Crystal	Symmetry	Case	Theory	Remark	Result
Rb$_{4}$I$_{3}$BrF$_{4}$	Amm2, orthorhombic	-	r²SCAN	-	V/N 29.5 Å3/atom
Hf7TiCo4Au4	Cm	-	r²SCAN	-	ΔH$_{f}$ -0.42 eV/atom
Cs$_{2}$SnCl$_{2}$At$_{2}$ (100) surface	I4/mmm, tetragonal	film thickness 5.6 Å	GGA-PBEsol	-	E$_{surf}$ 0.12 J m-2
Mg$_{4}$IrRh$_{3}$ (10$\bar{1}$0) surface	R$\bar{3}$m, rhombohedral	film thickness 3.8 Å	optB88-vdW	-	WF 3.27 eV
CrMnIrSi	-	film, in (110) orientation,, approximately 8 Å thick, with Ti on the outermost Cr sites	r²SCAN	doubtful	density of states N(E) averaged over approximately E$_{F}$ ± 0.2 eV 0.416 states/eV per atom; spin polarisation of the electronic states near the Fermi level 17.50 %; maximum spin magnetic moment on a single atom 3.659 Bohr magnetons
NbVMo$_{2}$Pt$_{8}$	Fmmm, orthorhombic	-	r²SCAN	-	V–neighbour distance averaged over the 12 closest atoms 2.769 Å
Sr$_{6}$RhGa$_{2}$	P31m, trigonal	-	r²SCAN	-	a 8.928 Å; unit cell dimension c 4.452 Å
ZrAu$_{2}$	-	film, in (110) orientation,, approximately 10 Å thick, with Pd on the outermost Au sites	GGA-PBEsol	-	density of states N(E) averaged over approximately E$_{F}$ ± 0.2 eV 0.556 states/eV per atom
V6MnIn	Pm-3	neutral In-on-Mn antisite, 32-atom cell, from the pure elements	r2SCAN+rVV10	-	defect formation enthalpy ΔH$_{f}$ 0.01 eV
Ta2VFe	Fm-3m	(110) surface, 6.5 Å film	HSE06	doubtful: it includes the strain energy of another functional's geometry	E$_{surf}$ 2.94 J m-2
Sr$_{2}$CaAu (010) surface	Pnma, orthorhombic	film thickness 5.2 Å	GGA-PBEsol	-	E$_{surf}$ 0.47 J m-2
Y$_{3}$Te$_{2}$S$_{2}$ (001) surface	C2/m, monoclinic	film thickness 21.5 Å	HSEsol	-	density of states N(E) averaged over approximately E$_{F}$ ± 0.2 eV 0.236 states/eV per atom